According to B1WC, Sr2CdI6 [P-31m] (at 4.5 GPa) has a theoretical band gap of 2.96 eV.